DFT results

zincblende cadmium telluride, complex formed by P at the Te position and Ag at the Cd position, defect charge -1, point group C3v
functional: r²SCAN
bond length r(P–Ag) at the defect centre (64-site cell, one-point Brillouin-zone sampling): 2.506 Å
total magnetic moment (spin contribution): 1 Bohr magnetons